Formula	Symmetry	System	Method	Remark	Result	observed
Ti3Ir3GeSi2	P-62m	-	PET-OMat-S (machine-learned potential)	-	G_VRH 81.18 GPa; E_VRH 214.5 GPa; elastic constant C11 328.9 GPa; elastic constant C12 152.3 GPa; elastic constant C13 149.0 GPa; elastic constant C33 254.5 GPa	-
Hf3ZrSe8	Cmmm	-	DFT-PBEsol	doubtful	electronic DOS in a window of about ±0.4 eV centered on the Fermi energy 0.379 states/eV per atom	-
ScTaO4	C2/c	under an applied pressure of 10 GPa	PET-OMAD-S (machine-learned potential)	-	enthalpy with the P-4m2 phase taken as zero -43.72 meV/atom	-
zinc-blende CdSe	F-43m	-	DFT-PBEsol	-	computed bandgap energy 0.47 eV	band gap 1.7 eV (zincblende, 300 K)